First-principles data

According to r2SCAN+rVV10, CaLaThB3N6 (P-1) has a crystal density of 6.04 g/cm^3, a decomposition energy (negative if stable) of 11 meV atom⁻¹ and a cohesion energy of 6.63 eV/atom.
At the r2SCANh level, Y2Zr2O7 (P-1) shows an E_form of -3.8 eV/atom. Experimentally, Y2Zr2O7 (Fm-3m) has a formation enthalpy of -985.18 kcal/mol, or -3.8838 eV/atom (298 K).
At the r2SCAN level, Nb5Fe3 (Im-3m) shows a volume of 16 A^3/atom.
At the LDA against the same mixture relaxed again level, zinc-blende cuprous iodide (compare: mixture) shows a formation energy with respect to competing phases (LDA) of 26 meV atom⁻¹.
According to r2SCAN, Co3Ni4Pt (Amm2) has a net magnetic moment μ of 1.2 Bohr magnetons per atom.
At the r2SCAN level, tetragonal SrNbO2 (I4/mmm) shows an E_form of -2.6 eV/atom.
According to r2SCAN+U, Li4Ni3Mn3Nb2O16 (P1) (remark: the magnetic order is undecided) has a maximum atomic magnetic moment μ_max of 2.65 μ_B, a saturation magnetization of 0.12 T and an energy by which FM order is favored over the best competing order of -19 meV per magnetic atom.
According to r2SCAN, orthorhombic YReN3 (Pnma) has an E_form of -0.9 eV/atom.
According to r2SCAN, trigonal Li2Tc4O9 (P-3c1) has a bulk modulus B of 122 GPa.
At the r2SCAN level, monoclinic Ba9B60O20 (C2) shows an E_form of -1.3 eV/atom.
At the G0W0@HSE06 level, cubic zinc telluride (Im-3) (start: HSE06) shows a minimum direct energy gap Eg from HSE06-based G₀W₀ of 3.28 eV and an Eg^dir − Eg (HSE06+G0W0) of 0.02 eV. When ZnTe (sphalerite, F-43m) is measured, the band gap is 2.25 eV (at Γ).
According to r2SCAN, rhombohedral HgAuTe2 (R-3m) has an E_form of 0.0 eV/atom.